DFT results

With r²SCAN+U+rVV10, we obtain for the (011) surface plane of triclinic CuV2O6 a VBM depth below vacuum of 8.35 eV.
Calculations on Ge2P2Se6 (No. 14) with r²SCAN+D4 yield a net magnetic moment μ of 0.00 μ_B/atom.